Computed values

With r²SCAN+rVV10, we obtain for the (110) surface of Rh4NiIn5 (P4/mmm) (6.6 Å film) (remark: doubtful) a DOS within ~0.2 eV of EF of 0.507 states/eV per atom.

With HSE06, we obtain for Ge substituting for Ag in alpha′-Ag3In (Pm-3m) (1 in 24) a DOS within ~0.4 eV of EF of 0.265 states/eV per atom.

Calculations on the (0001) facet of MgNi3 (P63/mmc, hexagonal) (8.2 Å thin film) with PBEsol yield a mean nearest-neighbour distance of 2.457 angstrom, a distance between the top and bottom atomic planes of the slab of 6.649 angstrom and a shortest nearest-neighbor distance of 2.423 angstrom.

Calculations on the (100) facet of Mg6CuZn (I4/mmm, tetragonal) (6.6 Å thin film) with HISS yield a DOS within ~0.2 eV of EF of 0.353 states/eV per atom.

Calculations on the (110) facet of MnRhNiAl (F-43m, cubic) (8.3 Å thin film) with PBEsol yield a mean nearest-neighbour distance of 2.478 angstrom, a distance between the top and bottom atomic planes of the slab of 6.408 angstrom and a shortest nearest-neighbor distance of 2.397 angstrom.

Calculations on In3Al2GaP6 (Cm, monoclinic) with GFN1-xTB (tight binding) yield a shear modulus (VRH average) of 31.05 GPa, a polycrystalline Young's modulus (Hill) of 81.29 GPa, a highest phonon frequency at q = 0 for the cell used in the calculation of 392.3 1/cm, a ΔH_mix relative to InGaP2 (Cm) and InAlP2 (Cm) of -18.45 meV atom⁻¹, a ν_VRH of 0.309 and an estimated Vickers hardness (empirical correlation) of 4.688 GPa.

With SCAN+rVV10, we obtain for RbK2Mn2F7 (I4/mmm, tetragonal) (remark: not the ground state) a maximum site-projected spin moment of 4.610 Bohr magnetons.

Calculations on the point defect Li_Cu in stannite Cu2ZnSnSe4 (substituted fraction x = 1/10) with HSE06 yield a ΔE_sub of -1.59 eV.

With HSE06, we obtain for CoCu2Al2 (I4mm, tetragonal) a calculated band gap of 0.00 eV.

Calculations on Bi4S3O3 (Cc, monoclinic) with MACE-MPA-0 (machine-learned potential) yield a highest phonon frequency at q = 0 for the cell used in the calculation of 509.7 1/cm.

With PBEsol, we obtain for the (100) facet of USbS (P4/nmm, tetragonal) (8.0 Å thin film) a mean nearest-neighbour distance of 2.753 angstrom, a distance between the top and bottom atomic planes of the slab of 6.625 angstrom and a shortest nearest-neighbor distance of 2.585 angstrom.

Calculations on InB5N4As2 (Cm, monoclinic) with HSE06 yield a calculated widest gap in the density of states around EF of 0.744 eV and a calculated energy of the lowest unoccupied state relative to the highest occupied state of 0.744 eV.